First-principles data

PET-MAD-S 1.6 (machine-learned potential) run on CuI2Br (space group P21/m), (010) surface plane, 11.9 Å film finished: specific surface energy = 0.36 J m⁻²